First-principles data

HSE06 on r²SCAN geometries run on amorphous InGaO_x (In/Ga = 1/1), H atom (of a hydroxyl; nearest O at 0.980 and 1.66 Å; its O has In at 2.09 Å (which has 6 O), In at 2.23 Å (5 O)) at interstitial H (charge -1; as a hydroxyl; nearest metals Ga at 2.4 Å, In at 2.5 Å, In at 2.6 Å, Ga at 2.6 Å and Ga at 2.8 Å) (remark: such values missed their lab check, which had only other elements; a learned potential made the glass; it may ionize in a larger cell; metals trap two of the electrons, and in HSE06 such forms are almost never as stable as charge +1; includes a lasting rearrangement of the glass) finished: ²H quadrupole coupling C_Q (eQV_zz/h) = 0.235 MHz, electric-field-gradient (EFG) asymmetry η = 0.04
DFT-r2SCAN run on amorphous In-Zn oxide (In:Zn = 5:1), H atom (neighbours In at 1.78 Å (which has 4 O), In at 2.29 Å (5 O); nearest O at 2.65 and 2.81 Å) at an O vacancy holding two H (charge +2; as one H on metal and a hydroxyl; the missing O was bonded to 3 In; nearest metals In at 2.0 Å, In at 2.3 Å, In at 2.7 Å, Zn at 2.8 Å and In at 3.5 Å) (remark: such values missed their lab check, which had only other elements; a learned potential made the glass) finished: ²H quadrupole coupling C_Q (eQV_zz/h) = 0.055 MHz, electric-field-gradient (EFG) asymmetry η = 0.22
LAK on r²SCAN geometries run on amorphous InGaO_x (In/Ga = 2/1), H atom (neighbours Ga at 1.66 Å (which has 3 O), In at 2.03 Å (5 O); nearest O at 2.50 and 2.59 Å) at an O vacancy holding one H (charge +1; as H on metal; the missing O was bonded to 2 In and 1 Ga; nearest metals Ga at 1.9 Å, In at 2.1 Å, In at 2.4 Å, Ga at 3.0 Å and In at 3.1 Å) (remark: such values missed their lab check, which had only other elements; a learned potential made the glass) finished: ²H quadrupole coupling C_Q (eQV_zz/h) = 0.057 MHz, electric-field-gradient (EFG) asymmetry η = 0.47
HSE06 on r²SCAN geometries run on amorphous InZnO_x (In/Zn = 1/2), H atom (of a hydroxyl; nearest O at 1.025 and 1.52 Å; its O has Zn at 1.99 Å (which has 3 O), In at 2.17 Å (6 O), In at 2.30 Å (6 O)) at interstitial H (charge -1; as a hydroxyl; nearest metals Zn at 2.3 Å, Zn at 2.5 Å, In at 2.6 Å, In at 2.6 Å and In at 2.8 Å) (remark: such values missed their lab check, which had only other elements; a learned potential made the glass; it may ionize in a larger cell; metals trap two of the electrons, and in HSE06 such forms are almost never as stable as charge +1; includes a lasting rearrangement of the glass) finished: ²H quadrupole coupling C_Q (eQV_zz/h) = 0.139 MHz, electric-field-gradient (EFG) asymmetry η = 0.02
LAK on r²SCAN geometries run on low-density a-InGaZnO4 model with ρ = 4.75 g·cm⁻³, H atom (neighbours Ga at 1.63 Å (which has 3 O), In at 2.25 Å (5 O); nearest O at 2.64 and 2.67 Å) at an O vacancy with one H 4.1 Å away (charge +1; as H on metal; the missing O was bonded to 2 Ga and 1 Zn; the metals nearest to the vacant site are Zn at 2.0 Å, Ga at 2.5 Å, Ga at 3.3 Å, In at 3.6 Å and In at 3.7 Å) (remark: such values missed their lab check, which had only other elements; a learned potential made the glass; includes a lasting rearrangement of the glass) finished: ²H quadrupole coupling C_Q (eQV_zz/h) = 0.056 MHz, electric-field-gradient (EFG) asymmetry η = 0.35
LAK on r²SCAN geometries run on amorphous In-Ga-Zn oxide (In:Ga:Zn = 2:1:1), H atom (of a hydroxyl; nearest O at 0.973 and 1.95 Å; its O has Zn at 2.02 Å (which has 4 O), In at 2.11 Å (6 O)) at interstitial H (charge -1; as a hydroxyl; nearest metals Zn at 2.6 Å, Ga at 2.7 Å, In at 2.7 Å, In at 2.7 Å and Zn at 3.1 Å) (remark: such values missed their lab check, which had only other elements; a learned potential made the glass; it may ionize in a larger cell; metals trap two of the electrons, and in HSE06 such forms are almost never as stable as charge +1) finished: ²H quadrupole coupling C_Q (eQV_zz/h) = 0.264 MHz, electric-field-gradient (EFG) asymmetry η = 0.05
HSE06 on r²SCAN geometries run on amorphous phase of In-Ga-Zn-O with 3:2:1 cation stoichiometry, H atom (neighbours In at 1.87 Å (which has 5 O), In at 1.97 Å (5 O); nearest O at 2.55 and 2.71 Å) at an O vacancy holding one H (charge +1; as H on metal; the missing O was bonded to 2 In and 1 Ga; nearest metals In at 1.9 Å, In at 2.1 Å, Ga at 2.7 Å, Ga at 3.1 Å and Ga at 3.4 Å) (remark: such values missed their lab check, which had only other elements; a learned potential made the glass) finished: ²H quadrupole coupling C_Q (eQV_zz/h) = 0.062 MHz, electric-field-gradient (EFG) asymmetry η = 0.19
DFT-r2SCAN run on amorphous In-Ga-Zn oxide (In:Ga:Zn = 1:3:6), H atom (neighbours Ga at 1.62 Å (which has 3 O), Zn at 1.72 Å (3 O); nearest O at 2.64 and 2.65 Å) at an O vacancy holding two H (charge +2; as one H on metal and a hydroxyl; the missing O was bonded to 1 Ga and 3 Zn; nearest metals Ga at 1.6 Å, Zn at 2.1 Å, Zn at 2.1 Å, Zn at 2.6 Å and In at 3.4 Å) (remark: such values missed their lab check, which had only other elements; a learned potential made the glass) finished: ²H quadrupole coupling C_Q (eQV_zz/h) = 0.071 MHz, electric-field-gradient (EFG) asymmetry η = 0.37